Computed values

[PBE0-D3(BJ)//ωB97X-D3(BJ)] gas-phase abstraction pathway from Sn(CH3)4 + CH3 to Sn(CH2)(CH3)3 + CH4: enthalpy change from reactants to products at 298 K = -9.9 kJ mol⁻¹
[BEEF-vdW on rev-vdW-DF2 geometries] OH-terminated α-Al2O3(0001) with a bridging OH density of 15.3 nm⁻², ordered monolayer of the aminosilane C15H35NOSi (O-H* + R-SiMe2(NMe2) → O-SiMe2R* + HNMe2, R = 11-hydroxyundecyl), Γ = 3.41 molecules nm⁻², 2/cell (remark: not checked against measurements): reaction energy per molecule relative to the uncoated surface and gas-phase molecules (negative = favorable) = 0.56 eV
[optB88-vdW//rev-vdW-DF2] reaction Co(tmeda)Cl2* + AlH3* → Co(tmeda)Cl* + AlH3Cl* on Co(0001), tmeda: tetramethylethylenediamine (remark: this method puts whole depositions too far uphill; a bond is so stretched that an adsorbate may be little more than its pieces; a pose with a barely broken bond is lower): energy change of the surface reaction, each species adsorbed on its own = -0.83 eV
[r2SCAN on HSE06 geometries] zinc-blende InP (space group F-43m), Ge on P's site, charge 0, spin 1/2, about C1 symmetry, nucleus: P with 4 In at 2.55 to 2.57 Å, 4.25 Å from the atom with the most spin (remark: sensitive to the k-mesh; the isotropic part lacks core polarization): isotropic ³¹P hyperfine coupling constant = 22.6 MHz, ³¹P anisotropic hyperfine coupling constant b (A∥ = a + 2b) = 16.7 MHz
[r²SCAN] GaN (gallium nitride), lithium–zinc defect pair (LiGa–ZnGa), total magnetic moment 2 μB for q = +1 and 1 μB for q = 0 (remark: the spin is unsure; from an extrapolated curve; such barriers missed their lab check, and real ones can be far lower): Marcus barrier for electron capture in charge state +1 = 0.75 eV, classical h⁺ capture barrier (CCD curve crossing, q_initial = 0) = 0.15 eV, Marcus barrier for hole capture in charge state 0 = 0.16 eV
[HSE] HfZrO4 (hafnium zirconium oxide) (space group Cmmm), palladium substituting for zirconium (PdZr) (remark: this charge state isn't settled): nearest-neighbour Pd–O distance, charge state +2 = 1.95 Å, distance of the Pd atom from the lattice site, charge +2 = 0.18 Å, nearest-neighbour Pd–O distance, charge state +1 = 1.96 Å, distance of the Pd atom from the lattice site, charge +1 = 0.01 Å
[r2SCAN on r2SCAN+rVV10 geometries] isolated slab with 6 metal-atom layers built from bulk ferroelectric Pca21 Hf0.5Zr0.5O2 in the (001) orientation, polar axis c, Hf and Zr in alternate planes, 1×2 cell, with 2 × (OH⁻ added on the positive face and H⁺ added on the negative face), doped with 1 Ce for Hf per 53 Å² cell, dopants in the outermost cation layer at the polarization's negative face (remark: not checked against measurements; sensitive to the arrangement of H): change in E_vac(positive polar face) − E_vac(negative polar face) due to doping = -0.53 eV
[r²SCAN] amorphous gallium-zinc oxide (1:2 Ga:Zn), Ga atom (bonded to 4 O; 3.35 Å from the defect) at an O vacancy holding one H (charge -1; as H on metal; the missing O was bonded to 1 Ga and 3 Zn; nearest metals Ga at 1.8 Å, Zn at 2.1 Å, Zn at 2.2 Å, Zn at 2.8 Å and Zn at 3.2 Å) (remark: such values missed their lab check; a learned potential made the glass; metals trap two of the electrons, and in HSE06 such forms are almost never as stable as charge +1): ⁷¹Ga quadrupolar coupling constant C_Q = 21.0 MHz, electric field gradient asymmetry parameter = 0.56
[r2SCAN+rVV10] short-circuited Mo(110)/HfO2(001)/Mo(110) capacitor with a polar Pca2_1 film, 8 cation planes thick, bcc Mo strained to fit the film, abrupt single-domain model, polarization counted from cubic fluorite, with 1 O added for each outermost cation at its top interface (remark: not checked against measurements): change in mean electron barrier of both interfaces on polarization reversal (Pup − P_down) = -0.43 eV, voltage on the top electrode that equalizes the depths of the two ferroelectric wells, to first order = 0.31 V
[HSE06-D3(BJ)//r2SCAN+rVV10 with a CCSD(T) cluster correction] (101) face of α-cristobalite (SiO2) bearing 4.9 single silanols (≡Si–OH) per square nanometre, reaction O-Al(NMe2)2* + NH3 → O-Al(NH2)(NMe2)* + HNMe2 (co-reactant's ligand exchange; following O-H* + Al(NMe2)3 → O-Al(NMe2)2* + HNMe2; the grafted Al is bonded to one O and one OH of the surface), lateral cell size 1.63 nm² (remark: r2SCAN+rVV10 missed its lab check on barriers; a higher saddle may lie on the way; the saddle covers only a later part of the step): energy barrier relative to the adsorbed reactants = 0.10 eV, ΔETS (vs. separated reactants) = -0.82 eV
[r2SCAN+rVV10] SrTiO3 with an amorphous structure, reaction Ti-O + HF → Ti-F + H-O of one molecule with one Ti-O bond, at one 1.8 Å bond picked as typical, with the attacked Ti bonded to 4 O, and the leaving O to 1 Ti and 4 Sr at angles of 83°, 86°, 106° and 120° to the bond (remark: a learned potential made the glass; other bonds change too; the molecule falls apart with no barrier; the attacked bond doesn't fully break): zero-point contribution to the energy of reaction (referenced to the isolated molecule and pristine glass) = 0.11 eV
[HSE06 on r2SCAN geometries] amorphous Ga-Zn oxide (Ga:Zn = 5:1), O atom (bonded to 3 Ga at 1.88 to 1.96 Å), defect-free, quenched sample 5 (remark: such values missed their lab check; a learned potential made the glass): NQCC C_Q for ¹⁷O = 6.09 MHz
[PBE0-D3(BJ) on r2SCAN+rVV10 geometries] MgAl2O4 with an amorphous structure, one triplet O2 molecule, one amorphous cell, at the diffusion path's bottleneck, nearest atom 1.03 Å from its center in the gas-free matrix, minimum penetrant–matrix distance O–Al 1.90 Å (remark: not checked against measurements; a learned potential made the glass; bonds of the glass change; the search can miss sites where the gas takes an electron or reacts; for the intact gas, which may also react with the glass; the gas reacts beyond the saddle; the barrier is only a lower bound for its path; the gas is partly an ion, which semilocal DFT favours; some of the gas's spin passes to the glass; a lower path may be missing): energy barrier for permeation from the gas phase to the highest saddle point on the most favourable path through the glass = 3.58 eV, energy barrier for diffusion along the easiest path through the glass (highest point minus lowest-energy site) = 2.61 eV
[HSE] an O vacancy with added F near the interface of amorphous ZrO2 on amorphous Al2O3, 0.1 Å into the amorphous Al2O3 from interface 1 (remark: one site in one model; the glass itself may hold the carrier; involves a charge at which the stack's own anions bond to each other; this method missed its lab check): +3/+2 CTL referenced to the VBM of amorphous ZrO2 = 0.22 eV
[PBEsol (partly with r2SCAN force constants) + T-matrix and Boltzmann transport] zinc-blende InAs (space group F-43m), Au on In's site, neutral, 2 unpaired electrons (remark: the same calculation in r2SCAN missed its lab check; leaves out scattering by the defect's spin or reorientation; from a small supercell, whose images affect the defect strongly; the host's gap nearly or wholly closes in this functional): lattice thermal conductivity κL (300 K, 1e17 defects/cm³) = 20.7 W/(m·K), kL (300 K, defect conc. 1e18 cm⁻³) = 20.1 W/(m·K), lattice thermal conductivity (LTC) with 1 × 10^19 defects/cm^3 at T = 300 K = 16.7 W/(m·K), κL at 300 K with 1 × 10²⁰ defects/cm³ = 9.45 W/(m·K), phononic thermal conductivity at 300 K with 1 × 10²¹ defects per cubic centimetre = 3.96 W/(m·K)
[ωB97M-V/SMD//B3LYP-D4 with no outer waters] [WCl2(OH)4]²⁻ dissolved in water, octahedral, S = 1: highest occupied molecular orbital (HOMO) energy = -7.013 eV, E_LUMO (possibly a diffuse state) = 0.763 eV, ΔG_solv (implicit solvent) = -826.4 kJ mol⁻¹, total dipole moment (COM origin) = 3.49 D